Simulation summary

gaseous Si(OMe)3(acac)⁺, doublet, cation of: (acetylacetonato)trimethoxysilane / ωB97X-D3(BJ) / Hirshfeld charge q(Si): 0.55 e / min. Hirshfeld charge, single OCH3 ligand: -0.09 e / maximum methoxo ligand charge (Hirshfeld): 0.32 e / stockholder (Hirshfeld) charge of the coordinated acetylacetonate: 0.31 e / Hirshfeld atomic spin population of silicon: 0.01 / minimum Hirshfeld α − β electron population of a single OMe ligand: 0.03
NH2/NH-terminated β-Si3N4(0001) (6.0 NH2/nm², 6.0 NH/nm²), etch step (*N)2ZrF2 + HCl(g) → (*N)ZrClF2 + *NH (HCl breaking the Zr-N back bond; once the site has reacted with 1 HF; Zr in place of the reacting Si atom; the site also has a dative bond to *NH; the site also has a dative bond to *NH2), 1.50 nm² surface cell / RPBE//r2SCAN+rVV10 (remark: not checked against measurements; a proton is already shared or passed in the adsorbed state) / E_ads of the reactant (negative if bound): -0.53 eV
clean platinum (111) surface, ordered monolayer of the thiol C11H25NS (R-SH → RS* + ½ H2, R = 11-aminoundecyl) / rev-vdW-DF2 (remark: not checked against measurements; a small difference, which magnifies errors) / differential reaction energy per molecule from 3.75 to 4.28 molecules/nm² (negative = favorable): -1.9 eV / differential reaction energy per molecule from 4.28 to 5.00 molecules/nm² (negative = favorable): -1.6 eV
Cl adatom on bare WC(0001), W-terminated / RPBE (remark: the same calculation in r2SCAN+rVV10 missed its lab check on barriers) / lowest-barrier direction's hop activation energy: 0.553 eV
otherwise clean Ge(001)-2×1, reaction GeCl3* → GeCl2* + Cl* (decomposition of an adsorbed fragment; the group's Cl moves to a surface Ge atom that is two bonds from its site, and its Ge atom bonds to a surface Ge atom that is two bonds from its site) at the two atoms of one dimer (Ge-GeCl3 and Ge-Cl), 2.56 nm² cell / r2SCAN+rVV10 (remark: a state with two lone dangling bonds may have a lower, spin-polarized form; other bonds change too) / interatomic distance of the newly created Cl-Ge bond in the reaction product: 2.18 Å / formed Ge-Ge bond length in the final state (FS): 2.56 Å
O vacancy plus H close to the interface between monoclinic-phase HfO2(001) and amorphous SiO2, within monoclinic HfO2, 0.2 Å away from interface no. 1 / HISS (remark: one site in one model; the defect moves or rebonds away from this site; the passivant doesn't stay bonded at the defect; includes a wider rearrangement of the stack; its depth differs with its charge; not checked against measurements) / binding energy of H relative to a free H atom (positive if bound), charge state +2 before and after binding: 0.31 eV / binding energy (positive if bound) relative to a free H atom (Fermi level at the VBM of monoclinic HfO2): 5.68 eV / binding energy (positive if bound) relative to a free H atom (Fermi level at mid-gap of monoclinic HfO2): 2.42 eV
splitting of surface-bound HN(CH3)2 into surface-bound N(CH3)2 and one hydrogen adatom on the nickel/silicon-terminated (010) face of NiSi (b the shortest axis, c the longest) / harmonic transition-state theory on r2SCAN+rVV10//rev-vdW-DF2 (remark: the same calculation in rev-vdW-DF2 missed its lab check on barriers) / decadic logarithm of the forward rate coefficient in s⁻¹ at 200 °C: 8.4 / decadic logarithm of the forward rate coefficient in s⁻¹ at 300 °C: 9.2 / decadic logarithm of the forward rate coefficient in s⁻¹ at 400 °C: 9.8 / base-10 logarithm of the per-site reverse rate constant in s⁻¹ at 300 °C and unit coverages: 5.7 / log10 of the reactive sticking coefficient at 300 °C: 0.0
ZnTe (F-43m), Ge on Zn's site, net spin 0 μB at charge +2 and 1 μB at charge +1 / HISS / offset ΔQ of the potential energy curve minima for charge states +2 and +1: 3.38 amu^½ Å / largest atom displacement on changing charge state, +2/+1: 0.13 Å